Calculated properties

Q: What does RPBE + harmonic transition-state theory on rescaled rev-vdW-DF2 geometries and vibrations give for inward diffusion of P at the Ru(10-10) surface (1.4 P atoms/nm², from its most stable site on the surface to that 2.15 to 4.3 Å deep) (remark: not checked against measurements; the saddle leads to a state with a displaced host atom)?
A: The log10 k (k in s⁻¹) at 200 °C is -43.5, the log10 k (k in s⁻¹) at 300 °C is -33.7 and the log10 k (k in s⁻¹) at 400 °C is -26.8.